When cubic PbZrO3 is calculated with DFT (r2SCAN), the magnetization M is 0.0 μ_B/atom.